PBEsol predicts that ScAgHfS4 (Imma) (on the lattice of ScAgHfSe4) has a directional harmonic mean hole mass ⟨1/m$_h$*⟩⁻¹ of 0.411 m0. r²SCAN+D4 gives orthorhombic BiSBr (Pnma) (on the lattice of BiSI) (remark: doubtful) a directional harmonic mean hole mass ⟨1/m$_h$*⟩⁻¹ of 2.083 m0. rVV10 gives TaI3Br (C2/m) (remark: doubtful) a directional harmonic mean hole mass ⟨1/m$_h$*⟩⁻¹ of 0.718 m0. mBJ gives trigonal YGeTaO$_6$ (P312) (-3% biaxial strain in the (0001) plane) (remark: doubtful) a directional harmonic mean hole mass ⟨1/m$_h$*⟩⁻¹ of 2.479 m0. r2SCAN gives triclinic Rb$_2$Sb$_2$SSe$_3$ (P1) a directional harmonic mean hole mass ⟨1/m$_h$*⟩⁻¹ of 1.950 m0, an isotropic shear modulus μ (Hill approximation) of 5.92 GPa, a VRH Young's modulus of 15.63 GPa, a ν (Hill average) of 0.320 and a longitudinal wave velocity of the polycrystalline aggregate of 2.385 km/s. r2SCAN predicts that tetragonal Sr$_3$Al$_2$O$_6$ (I4/mmm) (-2.4% biaxial strain in the (100) plane) has a directional harmonic mean hole mass ⟨1/m$_h$*⟩⁻¹ of 1.090 m0, an E$_{strain}$ of 9.796 meV/atom and a ⟨σ$_∥$⟩ (tension positive) of -5.114 GPa. TASK predicts that GeBi2Te4 (R-3m) (-3.6% uniaxial strain along [11-20], other dimensions held) has a directional harmonic mean hole mass ⟨1/m$_h$*⟩⁻¹ of 0.125 m0. rVV10 predicts that rhombohedral GaSiSbN$_4$ (R3) has a directional harmonic mean hole mass ⟨1/m$_h$*⟩⁻¹ of 1.508 m0. rVV10 predicts that monoclinic C$_2$H$_{10}$BN (P2$_1$/c) (remark: doubtful) has a directional harmonic mean hole mass ⟨1/m$_h$*⟩⁻¹ of 2.538 m0. MS-B86bl gives BeZn3Se4 (P-43m) (-3% uniaxial strain along [001]) a directional harmonic mean hole mass ⟨1/m$_h$*⟩⁻¹ of 0.360 m0, an E$_{strain}$ of 5.167 meV/atom and a tension-positive uniaxial stress of -2.263 GPa. LAK gives monoclinic AgMgPS$_2$O$_2$ (C2) a directional harmonic mean hole mass ⟨1/m$_h$*⟩⁻¹ of 1.109 m0. PBEsol predicts that TaNO (C2/m) (+1.6% biaxial strain in the (100) plane) (remark: doubtful) has a directional harmonic mean hole mass ⟨1/m$_h$*⟩⁻¹ of 1.122 m0. rVV10 gives triclinic CH$_7$F$_5$N$_6$O$_2$S (P$\bar{1}$) (remark: doubtful) a directional harmonic mean hole mass ⟨1/m$_h$*⟩⁻¹ of 7.604 m0. LDA gives NaHg2GaSe3S (Cm) a directional harmonic mean hole mass ⟨1/m$_h$*⟩⁻¹ of 0.193 m0. mTASK predicts that GeS2 (P42/nmc) (at 3 GPa) has a directional harmonic mean hole mass ⟨1/m$_h$*⟩⁻¹ of 1.179 m0. r²SCAN+D3(BJ) predicts that GaAlS2 (P-6m2) has a directional harmonic mean hole mass ⟨1/m$_h$*⟩⁻¹ of 0.575 m0, an isotropic shear modulus μ (Hill approximation) of 22.63 GPa, a VRH Young's modulus of 55.98 GPa, an elastic stiffness c11 of 121.9 GPa and an elastic stiffness c12 of 35.18 GPa. r2SCAN predicts that tetragonal AgGaTe$_2$ (I$\bar{4}$2d) (+1.5% biaxial strain in the (001) plane, other dimensions held) has a directional harmonic mean hole mass ⟨1/m$_h$*⟩⁻¹ of 0.160 m0, an E$_{strain}$ of 3.983 meV/atom and a ⟨σ$_∥$⟩ (tension positive) of 1.393 GPa. r2SCAN gives monoclinic LiIn$_2$S$_3$I (Cm) (on the lattice of LiIn2Se3I) (remark: doubtful) a directional harmonic mean hole mass ⟨1/m$_h$*⟩⁻¹ of 1.161 m0. r2SCAN gives orthorhombic KBa$_2$BiO$_5$ (Immm) (remark: doubtful) a directional harmonic mean hole mass ⟨1/m$_h$*⟩⁻¹ of 1.856 m0. PBEsol predicts that orthorhombic In$_4$CO$_4$ (Cmc2$_1$) has a directional harmonic mean hole mass ⟨1/m$_h$*⟩⁻¹ of 0.513 m0. PBEsol gives monoclinic Sr$_3$CaO$_{12}$ (C2) (+3.6% shear strain between [010] and [001]) a directional harmonic mean hole mass ⟨1/m$_h$*⟩⁻¹ of 2.191 m0, an E$_{strain}$ of 0.971 meV/atom and a shear stress σ$_s$ of 0.643 GPa. SCAN gives CdTaNO2 (P4mm) a directional harmonic mean hole mass ⟨1/m$_h$*⟩⁻¹ of 1.151 m0. r²SCAN+D3(BJ) predicts that monoclinic C$_7$H$_4$Br$_2$O (P2$_1$/m) has a directional harmonic mean hole mass ⟨1/m$_h$*⟩⁻¹ of 1.281 m0. PBEsol gives HfSn2SiO8 (Pmmn) a directional harmonic mean hole mass ⟨1/m$_h$*⟩⁻¹ of 1.672 m0.